r2SCAN+rVV10 gives tetragonal MgAs2 in I4122, tetragonal a net magnetic moment of 0.00 μB/atom.

DFT (PBE) predicts that monoclinic Sr3BrCl2F3 in C2/m, monoclinic has a net magnetic moment of 0.00 μB/atom.

r2SCAN+rVV10 gives trigonal Sn2Mo3O8 in P3m1, trigonal a net magnetic moment of 0.00 μB/atom.

DFT (r2SCAN) predicts that ScRhAl in P-62m has a net magnetic moment of 0.00 μB/atom.

r2SCAN+U predicts that tetragonal Ba2Ge2VO7Cl in P4bm, tetragonal has a net magnetic moment of 0.00 μB/atom.

DFT (PBE) gives hexagonal Ir2HfGe in P63/mmc, hexagonal a net magnetic moment of 0.00 μB/atom.

rev-vdW-DF2 gives Zr2BrCl in P3m1 a net magnetic moment of 0.00 μB/atom.

DFT (PBE) gives tetragonal HoCo4B4 in P42/nmc, tetragonal (remark: 4f moments left out) a net magnetic moment of 0.00 μB/atom.

r2SCAN+D4 gives C2N4TeS in Pc a net magnetic moment of 0.00 μB/atom.

DFT (r2SCAN) predicts that monoclinic Ca2Ti3O8 in C2/m, monoclinic has a net magnetic moment of 0.00 μB/atom.

DFT (r2SCAN) gives orthorhombic YRhGe in Pnma, orthorhombic a net magnetic moment of 0.00 μB/atom.

hybrid DFT (HSE06) gives hexagonal MgWO4 in P63mc, hexagonal a net magnetic moment of 0.00 μB/atom.

DFT (r2SCAN) gives cubic CsTaCl6 in F-43m, cubic a net magnetic moment of 0.00 μB/atom.

r2SCAN+rVV10 predicts that orthorhombic Ni3V2O8 in Cmce, orthorhombic has a net magnetic moment of 0.00 μB/atom.

r2SCAN+D4 gives triclinic PNH2Br3 in P1, triclinic a net magnetic moment of 0.00 μB/atom.

r2SCAN+rVV10 gives CsZn2(BO3)F2 in R32 a net magnetic moment of 0.00 μB/atom.

hybrid DFT (HSE06) gives SrNiO2 in Cmcm a net magnetic moment of 0.00 μB/atom.

rev-vdW-DF2 gives triclinic N2IO6Br in P1, triclinic a net magnetic moment of 0.00 μB/atom.

DFT (r2SCAN) gives NdMnCuGe2 in I-4m2 (remark: 4f moments left out) a net magnetic moment of 0.77 μB/atom.

DFT (PBE) gives cubic NaTiMnH6 in F-43m, cubic a net magnetic moment of 0.00 μB/atom.

DFT (r2SCAN) gives cubic Ba2PbThO6 in Fm-3m, cubic a net magnetic moment of 0.00 μB/atom.

DFT (PBE) gives cubic CsNiCrCl6 in F-43m, cubic a net magnetic moment of 0.56 μB/atom.

DFT (r2SCAN) predicts that cubic CaIr in Pm-3m, cubic has a net magnetic moment of 0.00 μB/atom.

r2SCAN+U gives triclinic VO(AsO4) in P1, triclinic a net magnetic moment of 0.00 μB/atom.

DFT (r2SCAN) gives triclinic Sc5InAl2O12 in P1, triclinic a net magnetic moment of 0.00 μB/atom.

DFT (r2SCAN) predicts that trigonal Y2CF2 in P-3m1, trigonal has a net magnetic moment of 0.00 μB/atom.

DFT (r2SCAN) gives tetragonal RbMgSb in P4/nmm, tetragonal a net magnetic moment of 0.00 μB/atom.

r2SCANh predicts that tetragonal LaBiO2Cl2 in P4/nmm, tetragonal has a net magnetic moment of 0.00 μB/atom.

r2SCAN+U gives Cs2V5O13 in C2 (remark: the magnetic order is undecided) a net magnetic moment of 0.05 μB/atom.

DFT (PBE) predicts that orthorhombic Rb2NaCuCl4 in Fddd, orthorhombic has a net magnetic moment of 0.00 μB/atom.

r2SCAN+U predicts that orthorhombic KCrF4 in Cmcm, orthorhombic has a net magnetic moment of 0.00 μB/atom.

DFT (r2SCAN) gives monoclinic UBeAl in C2/m, monoclinic a net magnetic moment of 0.00 μB/atom.